Computed values

compound, space group, method, remark, result
Mn3FeB4, Pc, MACE-MPA-0 (machine-learned potential), -, polycrystalline shear wave velocity 5.358 km/s; Debye temperature (elastic) 886.2 K
SrNi2Ge2, Fmmm, PBEsol, doubtful: it relaxed to a cell whose proportions differ from the given one's by over 8%, volume 17 Å³ per atom